Calculated properties

crystal	case	method	remark	result
gaseous diethyltellurium (TeEt2)	C atom (bonded to 3 H and C; one of 2 alike), isolated molecule	r2SCAN ΔSCF on r2SCAN+rVV10 geometries	its lab check passed, but lacked some of these elements	C 1s ionization potential (IP, relative to vacuum, aligned to one experimental line) 290.64 eV; C 1s binding energy shift relative to C bonded to 4 H in gas-phase CH₄ -0.20 eV; C 1s CLS in the initial-state approximation, relative to C bonded to 4 H in an isolated CH₄ molecule 0.55 eV; C 1s core-level shift minus its initial-state part, relative to C bonded to 4 H in gas-phase CH₄ -0.75 eV
non-crystalline HfO₂ carrying 6.7 OH per nm² of surface	C atom (bonded to H and 2 C; one of 4 alike) of intact adsorbed MgCp2, coverage 0.84 per nm²	PBEsol ΔSCF on r2SCAN+rVV10 geometries	its lab check passed, but had no case like this; one small patch, and a learned potential made the glass; partly dissociated, with a bond stretched by over 18%	C 1s binding energy (referenced to the vacuum level of the adsorbate-free surface, calibrated to one measured line) 287.88 eV